{"formula": "(V_O + H) near the interface of amorphous SiO2 with overlying orthorhombic Hf0.5Zr0.5O2(100)", "case": "within orthorhombic-phase Hf0.5Zr0.5O2 at a distance of 1.8 Å from interface 2", "xc": "HISS", "remark": "one site in one model; the passivant doesn't stay bonded at the defect; its depth differs with its charge; the same calculation in HSE06 missed its lab check", "trap energy above the o-Hf0.5Zr0.5O2 valence band maximum, +3/+1 transition [eV]": 3.67}
{"formula": "H interstitial near the o-Hf0.5Zr0.5O2(100)/a-Al2O3 interface", "case": "3.6 Å deep in the amorphous Al2O3 measured from interface #1, number of bonds: 1 to O for charge +1 e, 2 to Al for charge -1 e", "xc": "HISS", "remark": "one site in one model; a metastable level in HSE06; includes a wider rearrangement of the stack; the same calculation in HSE06 missed its lab check", "trap energy above the o-Hf0.5Zr0.5O2 valence band maximum, +1/0 transition [eV]": 6.34}